[TASK] RhKSe2 (10-10) (P-3m1), 13.2 Å film: VBM depth below vacuum = 3.49 eV
[r²SCAN] HgMgSe2 (Pna2_1), Ga at the Mg position (Ga_Mg), 1 in 8: lattice parameter a = 7.436 Å, b-axis length = 8.562 Å, unit-cell parameter c = 7.030 Å, average nearest-neighbor distance at the 4-coordinate dopant site = 2.454 Å, change in average atomic volume = 0.427 %
[HSE] CrAlCa2F10 (P-1): largest local magnetic moment (spin contribution) = 2.853 Bohr magnetons, CaCrF5–CaAlF5 mixing energy (C2/c endmembers as reference) = 0.747 meV/atom
[PET-OMat-S (machine-learned potential)] InPt2Sr2 (010) (C2/c), 5.9 Å film: surface energy per unit area = 0.75 J m-2
[r2SCAN-L] NbSi7C8 (P-4m2), neutral Nb monovacancy (V_Nb), 64-atom cell, from the pure elements (remark: doubtful: it includes the strain energy of another functional's geometry): energy of formation = 2.13 eV
[r²SCAN] GaAlMgSe2Te2 (C2): calculated electronic band gap = 2.21 eV
[GGA-PBEsol] SnPd2Ca (P6_3/mmc): DOS within ~0.2 eV of E_F = 0.570 states/eV per atom, arithmetic mean of the Voigt and Reuss shear moduli = 34.72 GPa, polycrystalline Young's modulus (Hill) = 90.07 GPa, C11 = 157.0 GPa, C12 = 80.52 GPa, C13 = 41.29 GPa
[HSE06+D3] CdV2Br6 (C2/m), nanosheet, 2 layers (remark: not the ground state): calculated electronic band gap = 3.34 eV
[optB86b-vdW] Al5NAs4 (Cm), neutral As-on-Al antisite (As_Al) (site 2 of 5), 50-atom cell, from the pure elements (remark: doubtful: it includes the strain energy of another functional's geometry): energy of formation = 2.38 eV
[HISS] CdZn2Te3 (100) (Cmc2_1), 13.1 Å film: calculated electronic band gap = 2.86 eV
[PET-OMat-S (machine-learned potential)] chalcopyrite silver aluminum diselenide: arithmetic mean of the Voigt and Reuss shear moduli = 16.20 GPa, polycrystalline Young's modulus (Hill) = 44.05 GPa, C11 = 68.96 GPa, C12 = 44.92 GPa, C13 = 46.06 GPa, C33 = 60.65 GPa
[r2SCAN+D3(BJ)] WMoSSe3 (Pmc21), sheet, 2 layers: calculated electronic band gap = 1.26 eV
[PET-OMat-S (machine-learned potential)] Zn2CuPdBa4 (P-6m2) (remark: without LO-TO splitting): highest Γ-point phonon frequency = 152 1/cm
[GGA-PBEsol] Ba2CaTeO6, (110) film, about 12 Å thick: conduction band minimum below the vacuum level = 2.85 eV
[vdW-DF2] Ga2Ca2O5 (Ima2), Pb at the Ca position (Pb_Ca), 1 in 8 (remark: doubtful: it includes the strain energy of another functional's geometry): substitution energy = 4.83 eV
[GGA-PBEsol] GaMg6O8 (Fm-3m), neutral O monovacancy (V_O) (5-fold site), 30-atom cell: DOS within ~0.4 eV of E_F = 0.000 states/eV per atom
[HSE] HfSc2S4 (Cmmm): DOS within ~0.4 eV of E_F = 0.347 states/eV per atom
[WC] Ga3AlPt2Rh4Ir2Mn4 (Fmm2): net spin moment = 1.11 μB/atom
[GGA-PBEsol] PbIn2HgCl4 (C2/m) (remark: doubtful: it relaxed to a cell whose proportions differ from the given one's by over 8%): formation energy from the elements = -0.83 eV per atom
[HSE] CdTlF2Cl (P4mm): calculated maximum bandgap in the neighbourhood of the Fermi energy = 3.657 eV, calculated gap between the highest occupied and lowest unoccupied levels = 3.657 eV
[HSE] AgPd5P (P4/mmm), Hg at the Ag position (Hg_Ag), 1 in 4: DOS within ~0.4 eV of E_F = 0.322 states/eV per atom
[SevenNet-l3i5 (machine-learned potential)] Ba8S7O (P-3m1): formation energy from the elements = -2.05 eV per atom
[LDA] Pb2GeTe2Se (C2/c): m_e* = 0.10 m_0
[rMS-RPBEl] Tl2CuAgCl6 (I4/mmm): DOS within ~0.4 eV of E_F = 0.239 states/eV per atom
[r2SCAN+D3(BJ)] Sb2ScBiSe3Te3 (Pm) (remark: doubtful): hole conductivity effective mass (directional harmonic mean) = 0.718 m_0
[HISS] HfPd6Al (P4/mmm): DOS within ~0.4 eV of E_F = 0.188 states/eV per atom
[SOGGA] Li4V4Os4Sn3Pb (P-43m): formation energy from the elements = -0.10 eV per atom
[HSE] BiPd3Ca2 (R-3m): DOS within ~0.4 eV of E_F = 0.400 states/eV per atom, arithmetic mean of the Voigt and Reuss shear moduli = 26.92 GPa, polycrystalline Young's modulus (Hill) = 72.28 GPa, C11 = 114.1 GPa, C12 = 41.68 GPa, C13 = 61.16 GPa
[PBEsol+D3(BJ)] GaAlNa2P2H2 (Cm) (remark: doubtful: it includes the strain energy of another functional's geometry): NaAlPH–NaGaPH mixing energy (P63mc endmembers as reference) = 1.306 meV/atom
[HSE] CmAs (001) (Fm-3m), 5.8 Å film (remark: doubtful: it includes the strain energy of another functional's geometry): surface energy per unit area = 0.64 J m-2
[GGA-PBEsol] Sr2Pd4Zn3In (P-4m2): DOS within ~0.4 eV of E_F = 0.366 states/eV per atom
[PET-OMat-S (machine-learned potential)] HgBeGeSe4 (I-4), Sb at the Ge position (Sb_Ge), 1 in 5: substitution energy = 0.95 eV